Computed values

RPBE//rev-vdW-DF2 run on PtOCp adsorbed on Pt(111) (remark: the same calculation in rev-vdW-DF2 missed its lab check; an adsorbate's ring lies on the surface, and has nearly left its metal) finished: ΔEf [Pt(s), CH4(g), H2O(g), H2(g) reference] = 8.66 eV
r²SCAN+rVV10//rev-vdW-DF2 run on CH3O adsorbed on the (0001) surface of ruthenium precovered with 0.6 p-cymene per nm², 1.59 nm² cell, cymene: p-cymene (remark: the same calculation in rev-vdW-DF2 missed its lab check on clean surfaces) finished: energy of formation from CH4(g), H2O(g) and H2(g) = 0.40 eV
r2SCAN meta-GGA run on Ga_Al near the Al2O3/GaN(0001) interface, 4.9 Å into the amorphous Al2O3 from interface 2, the N face, (000-1), of GaN against Al2O3, at a site bonded to 5 O, Fermi level at the VBM of GaN, against α-Ga and fcc Al (remark: one site in one model; includes a wider rearrangement of the stack; not converged with the cell's size; not checked against measurements) finished: formation energy for a defect charge of -2 = 10.36 eV
RPBE//rev-vdW-DF2 run on CCHNH2 adsorbed on the Co/Si-terminated CoSi2(110) surface (remark: the same calculation in rev-vdW-DF2 missed its lab check) finished: energy of formation from CH4(g), NH3(g) and H2(g) = 3.23 eV
RPBE//rev-vdW-DF2 run on TaBr on Al3Ta(110) with Al termination and an Ta precoverage of 17.9 per nm², 1.4 nm² cell (remark: the same calculation in rev-vdW-DF2 missed its lab check on clean surfaces) finished: ΔEf (vs. Ta(s), HBr(g), H2(g)) = -2.10 eV, ΔΔE_ads vs. clean surface (positive = weaker binding) = -1.85 eV
r2SCAN meta-GGA run on interstitial O in amorphous In-Ga-Zn oxide (In:Ga:Zn = 1:3:6), at a site where it rests at charge 0 as a peroxide ion, with O bonded to Zn at 1.96 Å, Zn at 1.98 Å, and O bonded to Zn at 2.01 Å, Zn at 2.07 Å, Fermi level at the conduction band minimum, against ½O2 (remark: a learned potential made the glass; not checked against measurements, and a related check on crystals missed; one site in one model) finished: energy of formation for charge state -2 = -1.29 eV
HSE06 hybrid DFT run on interstitial H defect in the near-interface region of a HfO2/SiO2/Si0.75Ge0.25(001) stack with the Si0.75Ge0.25 strained to match Si, 3.7 Å into the Si0.75Ge0.25 from interface 1, the upper (001) face of Si0.75Ge0.25 against SiO2, bonded to 2 Si at charge +1, bonded to 1 Si at charge -1, Fermi level at the VBM of Si0.75Ge0.25, against H2 molecules (remark: one site in one model; not checked against measurements) finished: formation energy for a defect charge of +1 = 1.02 eV, formation energy for a defect charge of 0 = 1.56 eV, formation energy for a defect charge of -1 = 2.11 eV
optB88-vdW//rev-vdW-DF2 run on CHC(ads) on N-precovered Ir(111) with an N areal density of 5.8 × 10^14 cm⁻², 1.03 nm² cell (remark: the same calculation in rev-vdW-DF2 missed its lab check on clean surfaces; the layer rearranges into a higher form than its reference, and a lower one may exist) finished: formation energy w.r.t. CH4(g) + H2(g) = 3.63 eV, ΔΔE_ads vs. clean surface (positive = weaker binding) = 1.01 eV